Simulation summary

According to PBEsol, the Ta-Zn-Ni compound TaZnNi (P6_3/mmc) has a formation energy from the elements of -0.17 eV per atom.
According to PET-OMat-S (machine-learned potential), the Mn-Pb compound MnPb2 (I4/mcm) (remark: not the ground state) has a formation energy from the elements of 0.21 eV per atom.
At the SevenNet-l3i5 (machine-learned potential) level, B5N4As (I-4m2) (remark: doubtful: it relaxed to a cell whose proportions differ from the given one's by over 8%) shows a formation energy from the elements of -0.75 eV per atom.
According to HSE06, YAsO2F2 (P-4m2) (remark: doubtful: it includes the strain energy of another functional's geometry) has a formation energy from the elements of -2.54 eV per atom.
At the SevenNet-0 (machine-learned potential) level, the barium aluminum niobium oxide Ba2AlNbO6 (Fm-3m) shows a formation energy from the elements of -2.92 eV per atom.
At the HSE06 level, SrMg3SnN4 (Cm) shows a formation energy from the elements of -0.58 eV per atom.
At the MACE-MPA-0 (machine-learned potential) level, the cobalt aluminum silicide Co5Al4Si (P4/mmm) shows a formation energy from the elements of -0.60 eV per atom.
According to AM05, the scandium titanium ruthenium silicide Sc2TiRu3Si3 (Amm2) has a formation energy from the elements of -0.94 eV per atom.
According to HSE06, the Pt-Cu-Zn compound Pt2CuZn5 (I4/mmm) has a formation energy from the elements of -0.43 eV per atom.
According to r²SCAN+D3(BJ)-ATM, InSb3STe3Se2 (Cm) has a formation energy from the elements of -0.30 eV per atom.
At the MACE-MPA-0 (machine-learned potential) level, Mg2CdO3 (Immm) shows a formation energy from the elements of -1.65 eV per atom.
According to LAK, Ba2BO3Br (P-3m1) (remark: doubtful: it includes the strain energy of another functional's geometry) has a formation energy from the elements of -3.03 eV per atom.
At the PET-MAD-S 1.6 (machine-learned potential) level, LuHCl (R-3m) (remark: doubtful: it includes the strain energy of another functional's geometry) shows a formation energy from the elements of -1.49 eV per atom.
At the PBEsol level, the lithium silver scandium sulfide LiAgSc2S4 (I-4) shows a formation energy from the elements of -1.37 eV per atom.
At the PBEsol level, the Au-In compound Au4In3 (I4/mmm) shows a formation energy from the elements of -0.15 eV per atom.
According to PET-OMat-S (machine-learned potential), the Pt-Cu compound Pt5Cu (P-62m) has a formation energy from the elements of -0.01 eV per atom.
According to MACE-MPA-0 (machine-learned potential), NaZn2GaO4 (I-42m) has a formation energy from the elements of -1.76 eV per atom.
According to PET-MAD-S 1.6 (machine-learned potential), the magnesium cadmium zinc selenide MgCd4ZnSe6 (P3m1) has a formation energy from the elements of -0.89 eV per atom.
According to r²SCAN, Ni2PtAu9 (C2/m) (remark: doubtful) has a formation energy from the elements of 0.07 eV per atom.
At the SevenNet-l3i5 (machine-learned potential) level, Ba2TiSnO6 (Fm-3m) shows a formation energy from the elements of -2.65 eV per atom.
According to PET-MAD-S 1.6 (machine-learned potential), Sc2La2Si2N (I4/mmm) has a formation energy from the elements of -1.23 eV per atom.
According to r²SCAN+D3(BJ), ordered Cd0.25Hg0.25Zn0.5Se (I-4) has a formation energy from the elements of -0.65 eV per atom.
At the PET-OMat-S (machine-learned potential) level, the Zr-Co-Zn compound Zr3CoZn2 (P4/mmm) (remark: not the ground state) shows a formation energy from the elements of -0.28 eV per atom.
At the AM05 level, the Pd-Al compound Pd4Al3 (Immm) (remark: doubtful: it includes the strain energy of another functional's geometry) shows a formation energy from the elements of -0.73 eV per atom.